First-principles data

| Compound | Symmetry | Method | L* value | a* value | Color parameter b* | Chroma in the CIE L*a*b* colour space |
|---|---|---|---|---|---|---|
| NbV₂Ir₃ | P4/mmm | r2SCAN | 82 | -1 | -1 | 1 |
| SrPt2Ga2 | P4/nmm | r2SCAN | 83 | -1 | 6 | 6 |
| ScZr₅N₄ | C2/m | r2SCAN | 75 | -2 | 7 | 7 |
| NaVSe₂ | R3̄m | r2SCAN | 60 | 0.00 | -2 | 2 |
| Sc₄SiTeSe₂ | P2/m | r2SCAN | 67 | 1 | 9 | 9 |
| NbFe₄Au | F4̄3m | r2SCAN | 81 | -5 | 7 | 8 |
| Y8Bi3Te4Se | R-3m | r2SCAN+rVV10 | 61 | -2 | -2 | 3 |
| Co₂Ga₅ | P6₃/mmc | r2SCAN | 75 | 2 | 2 | 3 |
| Ca5Ag2Zn | I4/mcm | r2SCAN | 89 | 0.00 | 4 | 4 |
| ZrIr2In7 | I4/mmm | r2SCAN | 77 | -2 | 2 | 3 |
| Ti₄CuZnN₂ | P6̄m2 | r2SCAN | 75 | 0.00 | -3 | 3 |
| VWIr₂ | Cmmm | r2SCAN | 81 | -2 | -1 | 3 |